Simulation summary

compound  space group  functional  remark  result
Ti4BC2  Cmcm  r2SCAN meta-GGA  -  stiffness coefficient c11 385 GPa; stiffness coefficient c12 150 GPa; stiffness coefficient c13 104 GPa; stiffness coefficient c22 353 GPa; stiffness coefficient c23 133 GPa; stiffness coefficient c33 363 GPa
TaSm3O7  C2221, no. 20  r2SCAN meta-GGA  -  K/G 1.77; longitudinal wave speed cL 5.66 km/s; transverse sound velocity 3.21 km/s; average speed of sound 3.57 km/s; θ_Debye 440 K; glass limit of κ_lat 1.2 W/mK
C13H14F2N6O2  P-1, no. 2  r2SCAN+rVV10  -  effective mass of electrons at an angle of 7° to [110] 2.7 m0; effective mass of electrons at an angle of 33° to [1−10] 3.8 m0; electron effective mass at 7° from the normal to the ab plane 11 m0
C16H32N2O9  C2, no. 5  r2SCAN+rVV10  -  H–O nearest-neighbor distance 0.98 Å; C–H nearest-neighbor distance 1.09 Å; C–N nearest-neighbor distance 1.48 Å
PH2F3  Cmc21, no. 36  r2SCAN + spin-orbit coupling  -  valence-band spin splitting Δv 0.00 meV; spin-orbit-induced spin splitting in the conduction band 0.00 meV
LaCl2F  C2/c, no. 15  r2SCAN shifted to the HSE06 gap  -  nb(589 nm) 1.73; n (λ = 589 nm, E at 10° to c) 1.75; refractive index at 589 nm in a direction 30° from the a axis 1.80
Ag2AcLaGe2  P-3m1, no. 164  HSE06 hybrid DFT  -  calculated band-gap energy 0.00 eV
ZnGa2Te3Se  P1  r2SCAN+rVV10 shifted to the HSE06 gap  -  589 nm refractive index along an indicatrix axis inclined at 54° to b 3.23; 589 nm refractive index along an indicatrix axis inclined at 41° to b 3.40; n (λ = 589 nm, E at 42° to c) 3.49
FeMnCrSi  F-43m, no. 216  r2SCAN meta-GGA  -  free-carrier plasma energy without interband screening 2.35 eV; lowest plasmon energy 9.71 eV; fraction of incident sunlight absorbed by an opaque specimen 44 %; luminous transmittance of a 10 nm thick film 11 %; average interband ε₂ between 800 and 2500 nm 24
C19H12CoN4O4  Cc, no. 9  r2SCAN+rVV10  -  hole mass 10° off the c-axis 21 m0
Bi2RuZr3Y3  P-62m, no. 189  r2SCAN+rVV10  -  electric field gradient Vzz at Y -4.87 ×10²¹ V/m²; Y quadrupolar asymmetry parameter ηQ 0.61; electric field gradient Vzz at Zr 4.72 ×10²¹ V/m²; Zr quadrupolar asymmetry parameter ηQ 0.47; absolute value of the nuclear quadrupole coupling constant of zirconium 20.1 MHz; maximum zirconium nuclear quadrupole resonance (NQR) frequency 5.79 MHz
ZrHfCa2N4  P2/m, no. 10  r2SCAN meta-GGA  -  shear elastic modulus 137 GPa; elastic modulus 327 GPa; Poisson's ratio (μ) 0.19; mass per unit volume 6.42 g cm⁻³; bulk modulus (K) 178 GPa; AU 0.07
In5Y4Ca  P4/mmm, no. 123  r2SCAN meta-GGA  -  Y–In nearest-neighbor distance 3.24 Å; Ca–In nearest-neighbor distance 3.31 Å
Fe2SnSb2  C2/c  r2SCAN meta-GGA  -  DOS at EF 0.62 per eV per atom
orthorhombic CrYO3  -  r2SCAN+U  -  hole effective mass along the a axis 3.4 m0; c-axis hole mass mh,c 4.0 m0; hole effective mass along [010] 4.3 m0
Cs2LiInBi2  Ibam  r2SCAN+rVV10  -  calculated band-gap energy 0.57 eV
Al8Pd2Ir  C2/m, no. 12  r2SCAN meta-GGA  metallic, and in good metals electrons carry most of the heat  K/G 2.36; longitudinal wave speed cL 5.84 km/s; transverse sound velocity 3.04 km/s; average speed of sound 3.40 km/s; θ_Debye 403 K; glass limit of κ_lat 1.1 W/mK
CuRb2Cl4  Cmce, no. 64  r2SCAN+rVV10 shifted to the HSE06 gap  -  calculated energy difference ΔE (absorption onset minus band gap) 0.59 eV; direct optical absorption onset E_onset at 10 μm⁻¹ 3.08 eV; α at 589 nm (direct transitions only) 0.00 per μm; ideal solar cell efficiency η (thickness L = 0.5 μm, direct absorption) 3.1 %
AuBa  Pnma, no. 62  r2SCAN meta-GGA  -  interband ε2 at 0.5 eV 48; interband ε2 at 0.75 eV 36; interband ε2 at 1 eV 29; interband ε2 at 1.25 eV 20; interband ε2 at 1.5 eV 12; interband ε2 at 2 eV 7.2
Ta3GdO9  P-1, no. 2  r2SCAN shifted to the HSE06 gap  -  refractive index in the long-wavelength limit 2.10; high-frequency dielectric constant 4.43; refractive index at 589 nm 2.16; long-wavelength Δn 0.022; 589 nm birefringence 0.025; Abbe number 28
Ta3LiO8  P21/c, no. 14  r2SCAN meta-GGA  -  stiffness coefficient c11 207 GPa; stiffness coefficient c12 74.8 GPa; stiffness coefficient c13 72.3 GPa; stiffness coefficient c22 230 GPa; stiffness coefficient c23 79.5 GPa; stiffness coefficient c33 197 GPa
MnVB4  P6/mmm, no. 191  r2SCAN meta-GGA  -  ⟨q_Bader⟩(V) 1.34 e; ⟨q_Bader⟩(Mn) 0.96 e; ⟨q_Bader⟩(B) -0.57 e
BaMgCu2Si2  P-3m1  r2SCAN meta-GGA  -  Ba 5p orbital occupancy per atom 6.0; barium 5p band centre (filled states only, Fermi level at zero) -13.49 eV; Cu 3d orbital occupancy per atom 9.7; copper 3d band centre (filled states only, Fermi level at zero) -3.53 eV; Si 3p orbital occupancy per atom 3.8; silicon 3p band centre (filled states only, Fermi level at zero) -2.64 eV
WVZn2O6  P21/c, no. 14  r2SCAN+U  -  Néel temperature 116 K; magnetic ordering temperature in the mean-field approximation 169 K; θCW 51 K; total magnon bandwidth W_mag 117 meV; largest spin-wave velocity 11 km/s
Cs2TeS  Pnma, no. 62  r2SCAN+rVV10  -  heat of formation -1.13 eV atom⁻¹
GaTi4P  P4/mcc, no. 124  r2SCAN meta-GGA  -  average interband ε₂ between 800 and 2500 nm 39
Mo6MgTe6  C2/m, no. 12  r2SCAN+rVV10  -  DOS at EF 0.16 per eV per atom
Rb2YF5  Pnma  r2SCAN meta-GGA  -  hole effective mass along [010] 12 m0; c-axis hole mass mh,c 15 m0; hole effective mass along the a axis 28 m0
SnY2Rb2S6  C2/m, no. 12  HSE06 hybrid DFT  -  calculated band-gap energy 2.40 eV
La2CuGa3  Pmm2  r2SCAN meta-GGA  -  ωp 2.91 eV; root mean square (RMS) electron velocity on the Fermi surface 3.00 ×10⁵ m/s; electrical resistivity times electron MFP 19.0 ×10⁻¹⁶ Ω m²; smallest principal plasma frequency 2.47 eV; ωp,max 3.30 eV; ρλ product along the best axis 15.6 ×10⁻¹⁶ Ω m²
BiLiS2  R-3m, no. 166  r2SCAN meta-GGA  -  basal-plane hole effective mass 1.5 m0; c-axis hole mass mh,c 0.64 m0
Co2GeP  P21/c, no. 14  r2SCAN meta-GGA  -  reflectivity at 450 nm 43 %; reflectivity at 550 nm 49 %; reflectivity at 633 nm 54 %; reflectivity at 650 nm 55 %